First-principles data

a freestanding Hf0.5Zr0.5O2 membrane with (110) faces and 8 cation layers, derived from the polar oIII polymorph (Pca2_1) (c as the polar axis, Hf and Zr alternating plane by plane, each face of the 37 Å² slab cell carrying 3 × (NH instead of O)) was studied in HSE06 on r2SCAN+rVV10 geometries (remark: not checked against measurements; sensitive to the arrangement of H; the k-mesh can miss a band edge), where its electron affinity (from the bulk band edge, mean of both faces) equals 1.14 eV.

C adatom on Ru(0001) precovered with 5.9 N atoms per nm² (surface cell area 1.02 nm²) was studied in rev-vdW-DF2, where its shortest bond from adsorbate C to surface Ru equals 1.89 Å.

Within HSE06 hybrid DFT, an N atom (bonded to 3 Ga at 1.84 Å; 0.0 Å from the defect's centre; 1.0 Å into the GaN from the interface at the N face (000-1) of GaN) at an N dangling bond (backed by three Ga) (charge -1; 1.0 Å into the GaN from the interface at the N face (000-1) of GaN) in a stack of SiO2/GaN (polar faces) (remark: one small model of the interface) is found to have an intrinsic-atomic-orbital (IAO) charge of N (ground state) of -0.92 e.

Ca2Ag7 in Cmcm (r2SCAN structure, axes b < a < c) was studied in GGA-PBEsol, where its ballistic conductance per area (across the (111) plane) equals 0.430 ×10¹⁵ S/m².

Within r2SCAN-D4//ωB97X-D3(BJ), the gas-phase dissociation allyl → CH2=C=CH2 + H (parent molecule: allyl radical) (remark: not checked against measurements) is found to have a bond dissociation energy at 0 K of 2.57 eV.

Within DFT-LDA, monoclinic (P21/c) HfO2 with Al on 6.25% of the cation sites, Ti on 3.12% of the cation sites and compensating vacancies on 1.56% of the O sites (stress-free, one quasi-random Hf29Al2TiO63 cell) (remark: not checked against measurements) is found to have a mean optical permittivity of 4.93.

Within HSE06 hybrid DFT, the V_Si-Ge_Si complex in diamond cubic Si in Fd-3m (charge +1, spin 1/2, about Cs symmetry, nucleus: Si with 3 Si at 2.34 to 2.37 Å, 3.86 Å from the atom with the most spin, mean of 2 alike) (remark: sensitive to the k-mesh) is found to have a net spin on the atom (in its Voronoi cell) of 0.022 electrons, a net s spin on the atom (in its PAW sphere) of 0.003 electrons, a net p spin on the atom (in its PAW sphere) of 0.004 electrons and a net d spin on the atom (in its PAW sphere) of 0.001 electrons.

An O atom (bonded to 3 In; to 4 In without the defect; 2.93 Å from the defect) at an O vacancy (charge 0; the missing O was bonded to 3 In; nearest metals In at 1.9 Å, In at 2.0 Å, In at 3.0 Å, Zn at 3.3 Å and In at 3.6 Å) in InGaZnO4 (amorphous, low density, 4.75 g/cm³) was studied in LAK on r2SCAN geometries (remark: such values missed their lab check; a learned potential made the glass; the sign means little, as η is near 1), where its quadrupole coupling C_Q of ¹⁷O equals -2.49 MHz.

the aqueous cleavage of the Al-N bond of Al(OH)2(H2O)-NHAl(OH)2(H2O) (a cluster model of AlN) by acid hydrolysis with H3O⁺ (3 further explicit waters, etchant at 1 mol/L, hydrolysis) was studied in PBE0-D3(BJ)/SMD//B3LYP-D4 (remark: this method missed its lab check; the change with temperature is unreliable; the metal has fewer neighbors than in many solids, so may react far more easily than its film; the metal may hold too few waters; ωB97M-V's barriers on metals are below measured ones; forms with a further bridge, which can be much lower, were left out), where its log10 of the Eyring rate per bond in s⁻¹ (80 °C, 1 mol/L of etchant) equals 4.5 and its log10 of the Eyring rate per bond in s⁻¹ (160 °C, 1 mol/L of etchant) equals 5.8.

Within PBEsol + defect scattering theory, off-center Cl on Hf's site in Hf2Si in I4/mcm (remark: not checked against measurements) is found to have a residual resistivity in the dilute limit (averaged over directions) of 65.9 μΩ cm per at.%.

Within scalar-relativistic r2SCAN, a single gas-phase pair of neutral K and Os atoms (lowest electronic state found, classical scattering, repulsive part of the potential, K projectile on a stationary Os target, lab-frame energy) (remark: not checked against measurements) is found to have a nuclear stopping cross section (at 121 eV) of 142 eV Å², a nuclear stopping cross section (at 362 eV) of 270 eV Å², a nuclear stopping cross section (at 1206 eV) of 498 eV Å² and a nuclear stopping cross section (at 3617 eV) of 779 eV Å².

The reaction [C4H7O2]* + Ru(tmm)(CO)3 → [C4H7O2]Ru(tmm)(CO)2* + CO (Ru(tmm)(CO)3 = tricarbonyl(trimethylenemethane)ruthenium) at a full inhibitor layer of butanoic acid (bound by nPrCOOH + NH2* → C4H7O2* + NH3; 4.3 per nm²) on a-Si3N4 slab terminated by NH2 (4.3 nm⁻²) and NH (4.3 nm⁻²) (1.16 nm² supercell) was studied in rev-vdW-DF2//r2SCAN+rVV10 (remark: not checked against measurements; its edge-sharing tetrahedra may be unusually reactive; one patch of a glass that a learned potential made; the slab has a lower form), where its transition-state energy (relative to the separated reactants) equals 1.89 eV, its activation barrier (from the adsorbed state) equals 2.40 eV, its reaction energy (from the separated reactants to the adsorbed products) equals 1.85 eV and its reaction energy (from the separated reactants to the separated products) equals 1.63 eV.